Computed values

## Sc2Ti3Zn2 [R3m]
r²SCAN results
average atomic basin volume of scandium from Bader analysis: 12.4 Å3
average atomic basin volume of titanium from Bader analysis: 17.8 Å3
average atomic basin volume of zinc from Bader analysis: 23.8 Å3

## hexagonal Sn₃Mg₂O₈ [P6₃mc]
r²SCAN results
ab-plane effective electron mass: 0.29 m_0
effective electron mass in the c direction: 0.36 m_0

## tetragonal Ga₅CoTb [P4/mmm]
r²SCAN results
average atomic basin volume of terbium from Bader analysis: 16.1 Å3
average atomic basin volume of cobalt from Bader analysis: 13.9 Å3
average atomic basin volume of gallium from Bader analysis: 17.7 Å3

## rhombohedral Rb₂HI [R3̄m]
r2SCAN+rVV10 shifted to the HSE06 gap results
static refractive index n(0): 1.68
electronic part of the relative permittivity (ε_el): 2.82
589 nm refractive index: 1.72
long-wavelength refractive-index anisotropy: 0.023
double refraction for 589 nm light: 0.026
V-number: 23

## hexagonal InPd₅ [P6̄2m]
r²SCAN results
mean atoms-in-molecules (AIM) charge on Pd: -0.17 e
mean atoms-in-molecules (AIM) charge on In: 0.87 e

## rhombohedral Sn₉In₂Ba [R3̄m]
r²SCAN results
ρλ along the worst axis: 17.9 ×10⁻¹⁶ Ω m²

## tetragonal Co₄NbYB₄ [P4/mmm]
r²SCAN results
average interband contribution to Im(ε) in the 800–2500 nm range: 29

## monoclinic PdBa₂P [P2₁/m]
r2SCAN+rVV10 results
Drude plasma energy ħΩ_p: 2.08 eV
square root of the mean-square Fermi velocity: 2.66 ×10⁵ m/s
ρ_0 × λ: 32.6 ×10⁻¹⁶ Ω m²
lowest free-carrier plasma energy: 1.16 eV
highest plasma frequency ω_p in any direction: 2.96 eV
product of bulk resistivity and mean free path (ρ_0λ) along the optimal axis: 17.6 ×10⁻¹⁶ Ω m²

## cubic InZnScY [F4̄3m]
r²SCAN results
shear modulus: 37.1 GPa
Young's modulus of elasticity: 94.7 GPa
lateral contraction ratio ν: 0.27
calculated density: 5.77 g/cc
inverse volume compressibility: 70.2 GPa
elastic anisotropy index Aᵁ: 2.0

## tetragonal V₂HgCeO₈ [I4̄m2]
r²SCAN results
r2SCAN band gap before spin-orbit correction: 1.93 eV

## triclinic C₁₁H₁₅BF₂ [P1̄]
r2SCAN with spin–orbit coupling results
SOC-corrected r2SCAN band gap: 3.48 eV

## orthorhombic SnAu₄Ba [Cmcm]
r²SCAN results
reflectivity (450 nm): 49 %
reflectivity (550 nm): 58 %
reflectivity (633 nm): 63 %
reflectivity (650 nm): 63 %

## rhombohedral InTmTl₂Br₆ [R3]
r2SCAN+rVV10 results
conduction-band effective mass: 1.50 m_0

## monoclinic CuHf₂Ge [P2₁/m]
r²SCAN results
real relative permittivity (n² − k²) at 633 nm: 0.65
ε_2 at 633 nm: 14

## rhombohedral Gd₂SrK₇B₁₅O₃₀ [R32], Gd-155 Mossbauer data
r²SCAN results
Gd Mössbauer isomer shift with respect to a source in SmPd₃: 0.48 mm/s
e²qQ for Gd: -3.94 mm/s
V_zz(Gd): -8.95 ×10²¹ V/m²
gadolinium electric field gradient (EFG) asymmetry parameter: 0.00

## orthorhombic FeMnSi [Pnma]
r²SCAN results
mean atoms-in-molecules (AIM) charge on Mn: 0.56 e
mean atoms-in-molecules (AIM) charge on Fe: -0.11 e
mean atoms-in-molecules (AIM) charge on Si: -0.44 e